Calculated properties

Mn-doped (10-13)[1-210] symmetric tilt grain boundary in hcp Ru, Ru-site substitution, solute areal density 2.25 nm⁻²
functional: LDA
magnetic moment of the Mn solute: 1.91 μB

Mn substituting for Co at the Σ11 (113)[1-10] symmetric tilt grain boundary in fluorite CoSi2, solute concentration per unit boundary area: 1.07 nm⁻²
functional: LDA
remark: the functionals differ on the solute's moment
magnetic moment of the Mn solute: 0.61 μB